{"formula": "non-crystalline InGaZnO4", "case": "24 Zn atoms, defect-free, melt-quenched sample 5", "xc": "r²SCAN with semicore states", "remark": "such values missed their lab check; a learned potential made the glass", "mean size of the quadrupole coupling C_Q of ⁶⁷Zn (over all) [MHz]": 20.2, "mean size of the quadrupole coupling C_Q of ⁶⁷Zn (over the 13 bonded to 4 O) [MHz]": 22.0, "mean size of the quadrupole coupling C_Q of ⁶⁷Zn (over the 10 bonded to 5 O) [MHz]": 18.3}